DFT results

formula	space group	case	functional	remark	formation energy [eV atom⁻¹]
HfW2N	P4/nmm	-	rev-vdW-DF2	doubtful: it includes the strain energy of another functional's geometry	-0.92
Y2Co3RuSi4	P-4m2, no. 115	-	r2SCAN	doubtful	-0.82
Rb2Pb2AsBi	P3m1, no. 156	-	PBEsol	-	-0.26
MgHfZrIn	Pmmm, no. 47	2 + 2 superlattice	PET-OMAD-S (machine-learned potential)	-	-0.15
Cs3CuAgI	P4/mmm, no. 123	1 + 1 superlattice	MACE-MPA-0 (machine-learned potential)	-	-0.37
Hf2Zr2CuZnGa2	R3m, no. 160	4 + 4 superlattice	SevenNet-0 (machine-learned potential)	-	-0.37
ZrVPt4Ga2	P-3m1, no. 164	2 + 2 superlattice	PBEsol	-	-0.73
ordered YSn0.5Ge0.5	Amm2, no. 38	3 + 3 superlattice	MACE-MPA-0 (machine-learned potential)	-	-0.82
MnNi5	Amm2, no. 38	-	MACE-MPA-0 (machine-learned potential)	-	-0.02
NaTmSe2	R-3m, no. 166	-	PBEsol	-	-1.53
LaCoPt	Imma, no. 74	-	PET-OMat-S (machine-learned potential)	-	-0.57
MnCrB4	P6/mmm, no. 191	2 + 2 superlattice	SevenNet-0 (machine-learned potential)	-	-0.41
Ti4GaCuZn6	P2/c, no. 13	2 + 2 superlattice	HSE06	-	-0.26
Ni4InSb	F-43m, no. 216	-	MACE-MPA-0 (machine-learned potential)	-	0.02
Ga2B2N3Sb	R3m, no. 160	-	rev-vdW-DF2	-	-0.35
Al3Ga3N3P2As	Pm, no. 6	1 + 1 superlattice	PBEsol	-	-0.53
CdSc2O	R-3m, no. 166	-	PBEsol	-	-1.66
Rb2ZrBr6	Fm-3m, no. 225	-	LDA	doubtful: it includes the strain energy of another functional's geometry	-1.89
ordered Cu2Sn0.5Ge0.5S3	P1, no. 1	2 + 2 superlattice	PBEsol	-	-0.36
VMnCr	Cmmm, no. 65	1 + 1 superlattice	PBEsol	-	-0.14
Mg2LiY	P4/mmm, no. 123	1 + 1 superlattice	PBEsol	-	-0.05
LiNbFeSn	F-43m, no. 216	-	MACE-MPA-0 (machine-learned potential)	-	-0.20
ordered Ba0.5Sr0.5CdSb2	P4mm, no. 99	3 + 3 superlattice	HSE06	-	-0.69
Sc2VPO8	P2/c, no. 13	2 + 2 superlattice	r2SCAN	-	-3.19